{"formula": "C", "sg": "Fd-3m, No. 227", "case": "S_{C} center, charge +1, spin 1/2, about C3v symmetry, nucleus: C with 4 C at 1.53 to 1.56 Å, 2.45 Å from the atom with the most spin, mean of 3 alike", "xc": "HSE06", "isotropic ¹³C hyperfine coupling constant [MHz]": 39.3, "b(¹³C) (where A∥ = a + 2b) [MHz]": 1.16, "∫(ρ↑ − ρ↓) dV over the atom's Voronoi cell [electrons]": 0.027, "integrated s spin density inside the atomic PAW sphere [electrons]": 0.005, "atomic p spin population ρ_p (PAW sphere) [electrons]": 0.002}
{"formula": "4H-SiC", "sg": "P63mc", "case": "Al on Si's site next to C on Si's site, 4H polytype, charge 0, spin 1/2, on the quasi-cubic site of Si and the quasi-cubic site of Si, about C1 symmetry, nucleus: C with 3 Si at 1.85 to 1.87 Å and 1 Al at 1.96 Å, 3.26 Å from the atom with the most spin", "xc": "HSE06", "isotropic ¹³C hyperfine coupling constant [MHz]": 9.55, "b(¹³C) (where A∥ = a + 2b) [MHz]": 10.0, "∫(ρ↑ − ρ↓) dV over the atom's Voronoi cell [electrons]": 0.091, "integrated s spin density inside the atomic PAW sphere [electrons]": 0.003, "atomic p spin population ρ_p (PAW sphere) [electrons]": 0.055}